{"compound": "Al(CH3)2Cl on Me-amd-precovered Al/Ni-terminated NiAl(110) (3.0 Me-amd/nm²)", "system": "1.64 nm² cell, Me-amd: N,N'-dimethylacetamidinate", "method": "rev-vdW-DF2", "Al–C bond distance in the adsorbate [Å]": 1.95, "Al–Cl bond distance in the adsorbate [Å]": 2.14}